Computed values

When Co2 Fe3 Mn1 Si1 Sn1 (P-4m2) is calculated with r²SCAN (remark: doubtful: it includes the strain energy of another functional's geometry), the energy of mixing from Mn4Co2SnSi and Fe4Co2SnSi in the P-4m2 structure is -3.457 meV/atom.